With LAK on r2SCAN geometries, we obtain for Cl_Se-doped wurtzite CdSe (P63mc, 2.78% of Se sites, 4.9×10²⁰ cm⁻³) (periodically arranged neutral impurities, cell dimensions from r2SCAN+rVV10 for the undoped crystal, no spin-orbit interaction) (remark: the same calculation in HSE06 missed its lab check) a calculated electron-induced band gap change in the pristine host (jellium model, equal carrier density) of -0.003 eV, an upward shift of the absorption onset energy (pristine host, same electron density, uniform neutralising background) of 1.157 eV, a m*_opt (undoped host + jellium, same electron concentration) of 0.337 m_e and an unscreened ω_p of the jellium-compensated pristine host at equal electron concentration of 1.41 eV.

Calculations on γ-InSe (R3m) with Br on 2% of the Se sites (3.4×10²⁰ cm⁻³) (bulk layered crystal, periodic array of neutral dopants, site beside 3 In (in its layer's upper half, along z), at the undoped r2SCAN+rVV10 lattice, site symmetry 3m, no spin-orbit coupling) with r2SCAN on r2SCAN+rVV10 geometries (remark: the same calculation in HSE06 missed its lab check; another form is close in energy, and other methods may prefer it) yield a calculated electron-induced band gap change in the pristine host (jellium model, equal carrier density) of -0.003 eV.

With TASK on r2SCAN geometries, we obtain for Zn2SnO4 (P4122) with 6.25% of the Zn sites occupied by Mo (1.5×10²¹ cm⁻³) (periodic neutral impurity centers, 6 O in the first coordination shell, pristine r2SCAN lattice vectors, non-SOC calculation) (remark: the same calculation in HSE06 missed its lab check) a calculated electron-induced band gap change in the pristine host (jellium model, equal carrier density) of -0.055 eV, an upward shift of the absorption onset energy (pristine host, same electron density, uniform neutralising background) of 1.244 eV, a m*_opt (undoped host + jellium, same electron concentration) of 0.481 m_e and an unscreened ω_p of the jellium-compensated pristine host at equal electron concentration of 2.10 eV.

With HSE06 on r2SCAN geometries, we obtain for BAs (F-43m) with Sn replacing 1.56% of the B atoms (5.7×10²⁰ cm⁻³) (without spin-orbit coupling, periodic arrangement of neutral dopant atoms, undoped bulk r2SCAN cell dimensions) (remark: this method missed its lab check) a calculated electron-induced band gap change in the pristine host (jellium model, equal carrier density) of -0.019 eV, a m*_opt (undoped host + jellium, same electron concentration) of 0.323 m_e and an unscreened ω_p of the jellium-compensated pristine host at equal electron concentration of 1.56 eV.

With HSE06 on r2SCAN geometries, we obtain for CdTe (F-43m) with Al replacing 3.12% of the Cd atoms (4.5×10²⁰ cm⁻³) (periodically arranged neutral impurities, cell dimensions from r2SCAN+rVV10 for the undoped crystal, no spin-orbit interaction) (remark: this method missed its lab check) a calculated electron-induced band gap change in the pristine host (jellium model, equal carrier density) of -0.048 eV.

Calculations on Zn-doped GaAlAs2 (P-4m2, 6.25% of Ga sites substituted, 6.8×10²⁰ cm⁻³) (ordered alloy, neutral dopants in a periodic supercell, undoped r2SCAN lattice parameters, without SOC) with HSE06 on r2SCAN geometries (remark: this method missed its lab check) yield a calculated ΔE_g (undoped host, same hole density, jellium background) of -0.014 eV, a blue shift of the absorption edge of the undoped host at the same hole concentration in jellium of 0.247 eV, a m*_opt (undoped host + jellium, same hole concentration) of 0.468 m_e and an unscreened ħω_p (undoped host, same hole concentration in jellium) of 1.42 eV.

With r²SCAN, we obtain for MgZnO2 (Pmc21) with Al on 12.5% of the Mg sites (2.6×10²¹ cm⁻³) (ordered alloy, periodic array of neutral dopants, at the undoped r2SCAN lattice, no spin-orbit coupling) (remark: the same calculation in HSE06 missed its lab check) a calculated electron-induced band gap change in the pristine host (jellium model, equal carrier density) of -0.062 eV, an upward shift of the absorption onset energy (pristine host, same electron density, uniform neutralising background) of 1.539 eV, a m*_opt (undoped host + jellium, same electron concentration) of 0.599 m_e and an unscreened ω_p of the jellium-compensated pristine host at equal electron concentration of 2.47 eV.

Calculations on Cl-doped α-Ga2O3 (R-3c) with 2.08% of the O sites substituted (1.3×10²¹ cm⁻³) (without spin-orbit coupling, periodic arrangement of neutral dopant atoms, undoped bulk r2SCAN cell dimensions) with r²SCAN (remark: the same calculation in HSE06 missed its lab check) yield a calculated electron-induced band gap change in the pristine host (jellium model, equal carrier density) of -0.018 eV, a m*_opt (undoped host + jellium, same electron concentration) of 0.437 m_e and an unscreened ω_p of the jellium-compensated pristine host at equal electron concentration of 2.02 eV.

Calculations on AlAs (F-43m) with Mg replacing 1.56% of the Al atoms (3.4×10²⁰ cm⁻³) (without spin-orbit coupling, periodic arrangement of neutral dopant atoms, undoped bulk r2SCAN cell dimensions) with TASK on r2SCAN geometries (remark: the same calculation in HSE06 missed its lab check) yield a calculated ΔE_g (undoped host, same hole density, jellium background) of 0.014 eV, a m*_opt (undoped host + jellium, same hole concentration) of 0.540 m_e and an unscreened ħω_p (undoped host, same hole concentration in jellium) of 0.934 eV.

Calculations on Cl-doped GaN (P63mc, 2.78% of N sites substituted, 1.2×10²¹ cm⁻³) (without spin-orbit coupling, periodic arrangement of neutral dopant atoms, undoped bulk r2SCAN cell dimensions) with r²SCAN (remark: the same calculation in HSE06 missed its lab check) yield a calculated electron-induced band gap change in the pristine host (jellium model, equal carrier density) of -0.047 eV, an upward shift of the absorption onset energy (pristine host, same electron density, uniform neutralising background) of 2.062 eV, a m*_opt (undoped host + jellium, same electron concentration) of 0.607 m_e and an unscreened ω_p of the jellium-compensated pristine host at equal electron concentration of 2.36 eV.

Calculations on Te-doped Si3Ge (P-4m2, 3.12% of Ge sites substituted, 3.8×10²⁰ cm⁻³) (ordered alloy, neutral dopants in a periodic supercell, undoped r2SCAN lattice parameters, without SOC) with r²SCAN (remark: the same calculation in HSE06 missed its lab check) yield a calculated electron-induced band gap change in the pristine host (jellium model, equal carrier density) of -0.001 eV.

Calculations on BP (F-43m) with C on 1.56% of the P sites (6.7×10²⁰ cm⁻³) (periodic array of neutral dopants, at the undoped r2SCAN lattice, no spin-orbit coupling) with r²SCAN (remark: the same calculation in HSE06 missed its lab check) yield a calculated ΔE_g (undoped host, same hole density, jellium background) of 0.010 eV, a m*_opt (undoped host + jellium, same hole concentration) of 0.395 m_e and an unscreened ħω_p (undoped host, same hole concentration in jellium) of 1.53 eV.

With TASK on r2SCAN geometries, we obtain for CdTe (F-43m) with Cl replacing 1.56% of the Te atoms (2.3×10²⁰ cm⁻³) (periodically arranged neutral impurities, cell dimensions from r2SCAN+rVV10 for the undoped crystal, no spin-orbit interaction) (remark: the same calculation in HSE06 missed its lab check) a calculated electron-induced band gap change in the pristine host (jellium model, equal carrier density) of -0.016 eV, an upward shift of the absorption onset energy (pristine host, same electron density, uniform neutralising background) of 0.718 eV, a m*_opt (undoped host + jellium, same electron concentration) of 0.296 m_e and an unscreened ω_p of the jellium-compensated pristine host at equal electron concentration of 1.02 eV.

Calculations on substitutionally Al-doped MgZnO2 (Pmc21, 6.25% of Mg sites, 1.3×10²¹ cm⁻³) (ordered alloy, neutral dopants in a periodic supercell, undoped r2SCAN lattice parameters, without SOC) with TASK on r2SCAN geometries (remark: the same calculation in HSE06 missed its lab check) yield a calculated electron-induced band gap change in the pristine host (jellium model, equal carrier density) of -0.095 eV, an upward shift of the absorption onset energy (pristine host, same electron density, uniform neutralising background) of 0.948 eV, a m*_opt (undoped host + jellium, same electron concentration) of 0.512 m_e and an unscreened ω_p of the jellium-compensated pristine host at equal electron concentration of 1.89 eV.

With HSE06 on r2SCAN geometries, we obtain for Zn2SnO4 (P4122) with 6.25% of the O sites occupied by Cl (3.1×10²¹ cm⁻³) (periodic array of neutral dopants, site beside 3 Zn and 1 Sn, at the undoped r2SCAN lattice, no spin-orbit coupling) (remark: this method missed its lab check) a calculated electron-induced band gap change in the pristine host (jellium model, equal carrier density) of -0.291 eV, an upward shift of the absorption onset energy (pristine host, same electron density, uniform neutralising background) of 1.766 eV, a m*_opt (undoped host + jellium, same electron concentration) of 0.539 m_e and an unscreened ω_p of the jellium-compensated pristine host at equal electron concentration of 2.81 eV.

Calculations on Zn2SnO4 (P4122) with 6.25% of the Zn sites occupied by Al (1.5×10²¹ cm⁻³) (ordered array of neutral impurities, 6 nearest-neighbor O, pure host's r2SCAN lattice, local symmetry 2, spin-orbit coupling neglected) with TASK on r2SCAN geometries (remark: the same calculation in HSE06 missed its lab check) yield a calculated electron-induced band gap change in the pristine host (jellium model, equal carrier density) of -0.055 eV, an upward shift of the absorption onset energy (pristine host, same electron density, uniform neutralising background) of 1.244 eV, a m*_opt (undoped host + jellium, same electron concentration) of 0.481 m_e and an unscreened ω_p of the jellium-compensated pristine host at equal electron concentration of 2.10 eV.

With r²SCAN, we obtain for BAs (F-43m) with Be replacing 1.56% of the B atoms (5.7×10²⁰ cm⁻³) (without spin-orbit coupling, periodic arrangement of neutral dopant atoms, undoped bulk r2SCAN cell dimensions) (remark: the same calculation in HSE06 missed its lab check) a calculated ΔE_g (undoped host, same hole density, jellium background) of 0.009 eV, a m*_opt (undoped host + jellium, same hole concentration) of 0.327 m_e and an unscreened ħω_p (undoped host, same hole concentration in jellium) of 1.55 eV.

Calculations on GaP (F-43m) with a substitutional cadmium concentration of 1.5×10²¹ cm⁻³ (6.25% of the gallium sublattice) (without spin-orbit coupling, periodic arrangement of neutral dopant atoms, undoped bulk r2SCAN cell dimensions) with r²SCAN (remark: the same calculation in HSE06 missed its lab check) yield a calculated ΔE_g (undoped host, same hole density, jellium background) of 0.047 eV, a m*_opt (undoped host + jellium, same hole concentration) of 0.488 m_e and an unscreened ħω_p (undoped host, same hole concentration in jellium) of 2.09 eV.

With LAK on r2SCAN geometries, we obtain for InGaZnO4 (R3m) with Ge on 4% of the Ga sites (4.9×10²⁰ cm⁻³) (crystal with Ga and Zn in separate layers, periodic array of neutral dopants, at the undoped r2SCAN lattice, no spin-orbit coupling) (remark: the same calculation in HSE06 missed its lab check) a calculated electron-induced band gap change in the pristine host (jellium model, equal carrier density) of 0.006 eV, an upward shift of the absorption onset energy (pristine host, same electron density, uniform neutralising background) of 0.773 eV, a m*_opt (undoped host + jellium, same electron concentration) of 0.359 m_e and an unscreened ω_p of the jellium-compensated pristine host at equal electron concentration of 1.37 eV.

With TASK on r2SCAN geometries, we obtain for BP (F-43m) with a substitutional carbon concentration of 1.3×10²¹ cm⁻³ (3.12% of the boron sublattice) (without spin-orbit coupling, periodic arrangement of neutral dopant atoms, undoped bulk r2SCAN cell dimensions) (remark: the same calculation in HSE06 missed its lab check) a calculated electron-induced band gap change in the pristine host (jellium model, equal carrier density) of -0.019 eV, a m*_opt (undoped host + jellium, same electron concentration) of 0.386 m_e and an unscreened ω_p of the jellium-compensated pristine host at equal electron concentration of 2.19 eV.

With TASK on r2SCAN geometries, we obtain for Mo_Zn-doped Zn2SnO4 (P4122) at 3.12% Zn-site occupancy, 7.7×10²⁰ cm⁻³ (periodic neutral impurity centers, 6 O in the first coordination shell, pristine r2SCAN lattice vectors, non-SOC calculation) (remark: the same calculation in HSE06 missed its lab check) a calculated electron-induced band gap change in the pristine host (jellium model, equal carrier density) of -0.028 eV, an upward shift of the absorption onset energy (pristine host, same electron density, uniform neutralising background) of 0.858 eV, a m*_opt (undoped host + jellium, same electron concentration) of 0.414 m_e and an unscreened ω_p of the jellium-compensated pristine host at equal electron concentration of 1.60 eV.

Calculations on GaAlAs2 (P-4m2) containing 1.4×10²¹ S atoms/cm³ in place of 6.25% of the As atoms (ordered alloy, neutral dopants in a periodic supercell, undoped r2SCAN lattice parameters, without SOC) with HSE06 on r2SCAN geometries (remark: this method missed its lab check) yield a calculated electron-induced band gap change in the pristine host (jellium model, equal carrier density) of -0.018 eV.

With TASK on r2SCAN geometries, we obtain for Sb-doped anatase TiO2 (I41/amd) with 3.12% of the Ti sites substituted (9.1×10²⁰ cm⁻³) (without spin-orbit coupling, periodic arrangement of neutral dopant atoms, undoped bulk r2SCAN cell dimensions) (remark: the same calculation in HSE06 missed its lab check) a calculated electron-induced band gap change in the pristine host (jellium model, equal carrier density) of 0.050 eV, a m*_opt (undoped host + jellium, same electron concentration) of 0.910 m_e and an unscreened ω_p of the jellium-compensated pristine host at equal electron concentration of 1.18 eV.

With TASK on r2SCAN geometries, we obtain for H-doped InGaZnO4 (R3m, 1% of O sites, 4.9×10²⁰ cm⁻³) (Ga and Zn in separate layers, periodic neutral dopants, site beside 1 Ga and 3 Zn, undoped r2SCAN lattice, no SOC) (remark: the same calculation in HSE06 missed its lab check) a calculated electron-induced band gap change in the pristine host (jellium model, equal carrier density) of -0.011 eV, an upward shift of the absorption onset energy (pristine host, same electron density, uniform neutralising background) of 0.714 eV, a m*_opt (undoped host + jellium, same electron concentration) of 0.367 m_e and an unscreened ω_p of the jellium-compensated pristine host at equal electron concentration of 1.36 eV.

Calculations on anatase TiO2 (I41/amd) with a 6.25% W fraction on the Ti sublattice (1.8×10²¹ cm⁻³) (without spin-orbit coupling, periodic arrangement of neutral dopant atoms, undoped bulk r2SCAN cell dimensions) with LAK on r2SCAN geometries (remark: the same calculation in HSE06 missed its lab check) yield a calculated electron-induced band gap change in the pristine host (jellium model, equal carrier density) of 0.173 eV, a m*_opt (undoped host + jellium, same electron concentration) of 1.53 m_e and an unscreened ω_p of the jellium-compensated pristine host at equal electron concentration of 1.82 eV.

Calculations on HfS2 (P-3m1) with Br on 5.56% of the S sites (1.7×10²¹ cm⁻³) (bulk layered crystal, periodic array of neutral dopants, at the undoped r2SCAN+rVV10 lattice, no spin-orbit coupling) with TASK on r2SCAN+rVV10 geometries (remark: the same calculation in HSE06 missed its lab check) yield a calculated electron-induced band gap change in the pristine host (jellium model, equal carrier density) of 0.007 eV, a m*_opt (undoped host + jellium, same electron concentration) of 0.726 m_e and an unscreened ω_p of the jellium-compensated pristine host at equal electron concentration of 1.77 eV.

Calculations on CdTe (F-43m) with Cl replacing 3.12% of the Te atoms (4.5×10²⁰ cm⁻³) (periodically arranged neutral impurities, cell dimensions from r2SCAN+rVV10 for the undoped crystal, no spin-orbit interaction) with LAK on r2SCAN geometries (remark: the same calculation in HSE06 missed its lab check) yield a calculated electron-induced band gap change in the pristine host (jellium model, equal carrier density) of -0.004 eV.

Calculations on BP (F-43m) with a substitutional silicon concentration of 2.7×10²¹ cm⁻³ (6.25% of the phosphorus sublattice) (without spin-orbit coupling, periodic arrangement of neutral dopant atoms, undoped bulk r2SCAN cell dimensions) with LAK on r2SCAN geometries (remark: the same calculation in HSE06 missed its lab check) yield a calculated ΔE_g (undoped host, same hole density, jellium background) of 0.041 eV, a m*_opt (undoped host + jellium, same hole concentration) of 0.450 m_e and an unscreened ħω_p (undoped host, same hole concentration in jellium) of 2.86 eV.

Calculations on Zn2SnO4 (P4122) with Ge on 3.12% of the Zn sites (7.7×10²⁰ cm⁻³) (periodic array of neutral dopants, site beside 6 O, at the undoped r2SCAN lattice, site symmetry 2, no spin-orbit coupling) with LAK on r2SCAN geometries (remark: the same calculation in HSE06 missed its lab check; another form is close in energy, and other methods may prefer it) yield a calculated electron-induced band gap change in the pristine host (jellium model, equal carrier density) of -0.008 eV, an upward shift of the absorption onset energy (pristine host, same electron density, uniform neutralising background) of 1.353 eV, a m*_opt (undoped host + jellium, same electron concentration) of 0.465 m_e and an unscreened ω_p of the jellium-compensated pristine host at equal electron concentration of 2.14 eV.

Calculations on BAs (F-43m) with a substitutional beryllium concentration of 1.1×10²¹ cm⁻³ (3.12% of the boron sublattice) (without spin-orbit coupling, periodic arrangement of neutral dopant atoms, undoped bulk r2SCAN cell dimensions) with LAK on r2SCAN geometries (remark: the same calculation in HSE06 missed its lab check) yield a calculated ΔE_g (undoped host, same hole density, jellium background) of 0.018 eV, a m*_opt (undoped host + jellium, same hole concentration) of 0.358 m_e and an unscreened ħω_p (undoped host, same hole concentration in jellium) of 2.10 eV.